Calculated properties

Pb2SrTe3 (P-3m1) was studied in GLLB-SC, where its effective mass of electrons equals 0.21 m₀.